Computed values

| Crystal | Space group | Theory | Volume per atom [Å^3/atom] |
|---|---|---|---|
| PdPt2Ni | No. 47 | EAM (force field) | 13.8 |